When defect-free O site near the all-amorphous interface of HfO2 on In2O3 (1.0 Å into the amorphous HfO2 from interface 1, total charge +1, reaction: O-H → H on another O, sought towards the channel's middle) is calculated with r2SCAN + transition-state theory with a kT/h prefactor (remark: one path at one site in one model; not checked against measurements), the log10 of the zero-point-corrected reverse rate per second (at 125 °C) is 7.5 and the log10 of the zero-point-corrected reverse rate per second (at 400 °C) is 9.9.
When vacant O site near the boundary between non-crystalline SiO2 and non-crystalline InGaZnO4 (2.2 Å into the amorphous InGaZnO4 from interface 2, total charge 0, reaction: the O vacancy + H2 → 2 H on its cations) is calculated with r2SCAN+rVV10 + transition-state theory with a kT/h prefactor (remark: one path at one site in one model; an end point may not be fully relaxed; the products have a lower arrangement; not checked against measurements), the log10 of the zero-point-corrected reverse rate per second (at 125 °C) is -1.0 and the log10 of the zero-point-corrected reverse rate per second (at 400 °C) is 4.9.
We ran HISS + transition-state theory with a kT/h prefactor on an unsaturated Ga bond with As_2O back-bonds near the interface of Al2O3 on cation-terminated In0.5Ga0.5As(001) (0.5 Å into the In0.5Ga0.5As from interface 2, the lower cation-terminated (001) face of In0.5Ga0.5As against Al2O3, total charge 0, reaction: among the atoms of Ga• + HF, a step that breaks In-As, In-F, Al-O and O-H and forms Ga-F, In-H and Al-F) (remark: one path at one site in one model; a more direct path may be much lower; the products have a lower arrangement; not checked against measurements) and found that its log10 of the zero-point-corrected reverse rate per second (at 125 °C) is 9.0 and its log10 of the zero-point-corrected reverse rate per second (at 400 °C) is 10.8.
When an O vacancy near the interface of amorphous Al2O3 on bixbyite In2O3(001) (2.4 Å into the bixbyite In2O3 from interface 1, total charge +1, reaction: H in the O vacancy → the vacancy + H on a nearby anion) is calculated with HSE06 + transition-state theory with a kT/h prefactor (remark: one path at one site in one model; the products have a lower arrangement; not checked against measurements), the log10 of the zero-point-corrected reverse rate per second (at 125 °C) is 4.9 and the log10 of the zero-point-corrected reverse rate per second (at 400 °C) is 8.4.
When Si• with Ge, O and Si back bonds near the interface of HfO2/SiO2 on Si0.75Ge0.25(001) coherently strained to Si (0.6 Å into the Si0.75Ge0.25 from interface 1, the upper (001) face of Si0.75Ge0.25 against SiO2, total charge 0, reaction: Si• + NH3 → Si-NH2 + H) is calculated with r2SCAN+rVV10 + transition-state theory with a kT/h prefactor (remark: one path at one site in one model; the bonds that change differ from those named; the released atom ends up bonded, not free; the products have a lower arrangement; not checked against measurements), the log10 of the zero-point-corrected reverse rate per second (at 125 °C) is 11.0 and the log10 of the zero-point-corrected reverse rate per second (at 400 °C) is 12.0.
We ran HSE06 + transition-state theory with a kT/h prefactor on an undercoordinated Si atom with a dangling bond and bonds to one O and two Si near the dielectric-semiconductor interface in model 2 of the HfO2/SiO2/Si(001) stack (0.5 Å into the Si from interface 1, the upper (001) face of Si against SiO2, total charge +1, reaction: Si-H + H on an anion → bare Si + H2) (remark: one path at one site in one model; this method missed its lab check) and found that its log10 of the zero-point-corrected reverse rate per second (at 125 °C) is 3.0 and its log10 of the zero-point-corrected reverse rate per second (at 400 °C) is 7.3.
We ran HISS + transition-state theory with a kT/h prefactor on vacant O site near the boundary between non-crystalline HfO2 and non-crystalline InGaZn4O7 (1.8 Å into the amorphous HfO2 from interface 2, total charge +2, reaction: H in the O vacancy + H on a nearby anion → the vacancy + H2) (remark: one path at one site in one model; the products have a lower arrangement; not checked against measurements) and found that its log10 of the zero-point-corrected reverse rate per second (at 125 °C) is 4.5 and its log10 of the zero-point-corrected reverse rate per second (at 400 °C) is 8.2.
We ran r2SCAN + transition-state theory with a kT/h prefactor on a regular Al-O bond near the interface of amorphous Al2O3 on β-Ga2O3(-201) (1.7 Å into the amorphous Al2O3 from interface 1, total charge 0, reaction: among the atoms of Al-O + H2, a step that breaks Al-O and forms Al-H) (remark: one path at one site in one model; a more direct path may be much lower; an end point may not be fully relaxed; not checked against measurements) and found that its log10 of the zero-point-corrected reverse rate per second (at 125 °C) is 9.2 and its log10 of the zero-point-corrected reverse rate per second (at 400 °C) is 10.9.
We ran RPBE + transition-state theory with a kT/h prefactor on a Si dangling bond (backed by three Si, a centre of the Pb family) near the interface of SiO2 on a Si(110) substrate (0.9 Å into the Si from interface 1, total charge 0, reaction: Si• + HCl → Si-Cl + H) (remark: one path at one site in one model; the released atom ends up bonded, not free; not checked against measurements) and found that its log10 of the zero-point-corrected reverse rate per second (at 125 °C) is -0.1 and its log10 of the zero-point-corrected reverse rate per second (at 400 °C) is 5.5.
When a near-interface dangling-bond defect on a Si atom bonded to three C atoms, in SiO2 on the polar (0001)/(000-1) surfaces of 4H-SiC (0.8 Å into the 4H-SiC from interface 1, the Si face, (0001), of 4H-SiC against SiO2, total charge 0, reaction: Si-H → bare Si + H in a nearby bond) is calculated with RPBE + transition-state theory with a kT/h prefactor (remark: one path at one site in one model; the bonds that change differ from those named; a lower spin state wasn't relaxed; the same calculation in HSE06 missed its lab check), the log10 of the zero-point-corrected reverse rate per second (at 125 °C) is -11.3 and the log10 of the zero-point-corrected reverse rate per second (at 400 °C) is -1.2.
When defect-free O site near the all-amorphous interface of HfO2 on InGa3Zn2O8 (0.1 Å into the amorphous HfO2 from interface 2, total charge +1, reaction: O-H → H on another O, sought towards the channel's middle) is calculated with HSE06 + transition-state theory with a kT/h prefactor (remark: one path at one site in one model; not checked against measurements), the log10 of the zero-point-corrected reverse rate per second (at 125 °C) is 7.5 and the log10 of the zero-point-corrected reverse rate per second (at 400 °C) is 9.9.
When the •Ga≡N3 defect near the interface of Si3N4 on polar-face GaN (0.6 Å into the GaN from interface 1, the Ga face, (0001), of GaN against Si3N4, total charge +1, reaction: Ga-H + H on an anion → bare Ga + H2) is calculated with r2SCAN + transition-state theory with a kT/h prefactor (remark: one path at one site in one model; not checked against measurements), the log10 of the zero-point-corrected reverse rate per second (at 125 °C) is 2.2 and the log10 of the zero-point-corrected reverse rate per second (at 400 °C) is 6.8.
We ran HISS + transition-state theory with a kT/h prefactor on near-interface Si dangling bond (back bonds: 2 N, 1 O) in Si4O5N2 on Si(001) (4.1 Å into the amorphous Si4O5N2 from interface 1, total charge 0, reaction: Si-H → bare Si + H on a nearby anion) (remark: one path at one site in one model; an end point may not be fully relaxed; more than one step, with one saddle converged; not checked against measurements) and found that its log10 of the zero-point-corrected reverse rate per second (at 125 °C) is -5.4 and its log10 of the zero-point-corrected reverse rate per second (at 400 °C) is 2.3.
We ran HISS + transition-state theory with a kT/h prefactor on an N DB with two Si back bonds near the Si3N4/(001) Si interface (0.1 Å into the Si from interface 2, total charge +1, reaction: N-H → bare N + H in a nearby bond) (remark: one path at one site in one model; the products have a lower arrangement; not checked against measurements) and found that its log10 of the zero-point-corrected reverse rate per second (at 125 °C) is 8.0 and its log10 of the zero-point-corrected reverse rate per second (at 400 °C) is 10.2.
When V_O near the SiO2/Si0.75Ge0.25(001) interface, Si0.75Ge0.25 strained to Si (2.0 Å into the amorphous SiO2 from interface 1, total charge 0, reaction: Si-Si + H2 → Si-H + H-Si) is calculated with r2SCAN + transition-state theory with a kT/h prefactor (remark: one path at one site in one model; may include a change elsewhere in the stack; not checked against measurements), the log10 of the zero-point-corrected reverse rate per second (at 125 °C) is -15.6 and the log10 of the zero-point-corrected reverse rate per second (at 400 °C) is -3.7.
When an O vacancy near the interface of amorphous ZrO2 on amorphous SiO2 (1.2 Å into the amorphous ZrO2 from interface 1, total charge 0, reaction: the O vacancy + H2 → 2 H on its cations) is calculated with RPBE + transition-state theory with a kT/h prefactor (remark: one path at one site in one model; the bonds that change differ from those named; the H2 is bound to the site; may include a change elsewhere in the stack; not checked against measurements), the log10 of the zero-point-corrected reverse rate per second (at 125 °C) is -6.6 and the log10 of the zero-point-corrected reverse rate per second (at 400 °C) is 1.6.
We ran r2SCAN + transition-state theory with a kT/h prefactor on an N dangling bond (backed by three Ga) near the interface of Al2O3 on GaN(0001) (1.1 Å into the GaN from interface 2, the N face, (000-1), of GaN against Al2O3, total charge +1, reaction: among the atoms of N-H + H on an anion, a step that breaks N-H and O-H and forms N-H, Al-O and O-H) (remark: one path at one site in one model; a more direct path may be much lower; not checked against measurements) and found that its log10 of the zero-point-corrected reverse rate per second (at 125 °C) is -7.3 and its log10 of the zero-point-corrected reverse rate per second (at 400 °C) is 1.2.
When a regular O atom near the interface of amorphous Al2O3 on amorphous In3GaZn2O8 (1.4 Å into the amorphous In3GaZn2O8 from interface 2, total charge +1, reaction: O-H → H on another O, sought towards the channel's middle) is calculated with HSE06 + transition-state theory with a kT/h prefactor (remark: one path at one site in one model; an end point may not be fully relaxed; may include a change elsewhere in the stack; not checked against measurements), the log10 of the zero-point-corrected reverse rate per second (at 125 °C) is 5.0 and the log10 of the zero-point-corrected reverse rate per second (at 400 °C) is 8.5.
We ran r2SCAN + transition-state theory with a kT/h prefactor on a regular near-interface Si–Si bond in SiO2/Si0.5Ge0.5(001) (Si0.5Ge0.5 pseudomorphic to Si) (1.6 Å into the Si0.5Ge0.5 from interface 1, total charge 0, reaction: Si-Si + HF → Si-F + H-Si) (remark: one path at one site in one model; the products have a lower arrangement; not checked against measurements) and found that its log10 of the zero-point-corrected reverse rate per second (at 125 °C) is -7.1 and its log10 of the zero-point-corrected reverse rate per second (at 400 °C) is 1.3.
When vacant O site near the boundary between non-crystalline HfO2 and non-crystalline InGaZnO4 (1.9 Å into the amorphous HfO2 from interface 1, total charge +2, reaction: H in the O vacancy + H on a nearby anion → the vacancy + H2) is calculated with r2SCAN + transition-state theory with a kT/h prefactor (remark: one path at one site in one model; not checked against measurements), the log10 of the zero-point-corrected reverse rate per second (at 125 °C) is 8.0 and the log10 of the zero-point-corrected reverse rate per second (at 400 °C) is 10.2.
When an O vacancy near the interface of orthorhombic Hf0.5Zr0.5O2(100) on amorphous SiO2 (1.8 Å into the amorphous SiO2 from interface 1, total charge 0, reaction: Si-Si + H2 → Si-H + H-Si) is calculated with HISS + transition-state theory with a kT/h prefactor (remark: one path at one site in one model; may include a change elsewhere in the stack; the products have a lower arrangement; not checked against measurements), the log10 of the zero-point-corrected reverse rate per second (at 125 °C) is -14.9 and the log10 of the zero-point-corrected reverse rate per second (at 400 °C) is -3.3.
When a Ge dangling bond (backed by three Ge) near the interface of Al2O3 on Ge(001) (0.7 Å into the Ge from interface 1, the upper (001) face of Ge against Al2O3, total charge +1, reaction: Ge-H + H on an anion → bare Ge + H2) is calculated with HSE06 + transition-state theory with a kT/h prefactor (remark: one path at one site in one model; the atom ends bonded to another, not bare; an end point may not be fully relaxed; not checked against measurements), the log10 of the zero-point-corrected reverse rate per second (at 125 °C) is -4.8 and the log10 of the zero-point-corrected reverse rate per second (at 400 °C) is 2.7.
When the •Si≡N3 defect near the interface of Si3N4 on polar-face Al0.25Ga0.75N (5.1 Å into the amorphous Si3N4 from interface 2, the N face, (000-1), of Al0.25Ga0.75N against Si3N4, total charge 0, reaction: Si-H + H′2 → Si-H′ + HH′) is calculated with r2SCAN + transition-state theory with a kT/h prefactor (remark: one path at one site in one model; the products have a lower arrangement; not checked against measurements), the log10 of the zero-point-corrected reverse rate per second (at 125 °C) is 6.9 and the log10 of the zero-point-corrected reverse rate per second (at 400 °C) is 9.6.
We ran r2SCAN + transition-state theory with a kT/h prefactor on a dangling bond of Si3≡Si• type near the Si(001)/HfO2 interface (0.6 Å into the Si from interface 1, the upper (001) face of Si against HfO2, total charge 0, reaction: Si-H → bare Si + H in a nearby bond) (remark: one path at one site in one model; the products have a lower arrangement; the same calculation in HSE06 missed its lab check) and found that its log10 of the zero-point-corrected reverse rate per second (at 125 °C) is 6.7 and its log10 of the zero-point-corrected reverse rate per second (at 400 °C) is 9.5.